Computed values

formula  symmetry  theory  remark  formation energy per atom [eV/atom]
ScPdCu2Ni2  Imm2  DFT-PBEsol  -  -0.38
K2PbSeTe  P2_1/m  PET-MAD-S 1.6 (machine-learned potential)  -  -1.03
HgSb2Se2Cl2  C2/m  DFT (LDA)  doubtful: it includes the strain energy of another functional's geometry  -0.47
PdSnSe2  R-3m  DFT-PBEsol  -  -0.34
ordered InTe0.75S0.25  Fmm2  DFT (LDA)  -  -0.29
HfSn2SiO8  Immm  DFT-HSE06  -  -2.32
Pb3SSeTe  C2/m  DFT-PBEsol  -  -0.47
MnFe3Sn2F12  C2  DFT-PBEsol  -  -2.02
YCuSi  P-6m2  TM  doubtful: it includes the strain energy of another functional's geometry  -0.69
LaPtAs  P-6m2  DFT-r2SCAN  -  -1.49
Sc4Y4As4BiSb3  R3m  PET-OMat-S (machine-learned potential)  -  -1.19
TaAu4  I4/mmm  DFT-PBEsol  -  -0.08